Computed values

Ge diffusion along the Σ11 (113)[1-10] symmetric tilt grain boundary in fcc Ir | DFT (r2SCAN) (remark: this method missed its lab check) | segregation energy referenced to the solute's lowest-energy site in bulk Ir (negative values favor segregation) -0.57 eV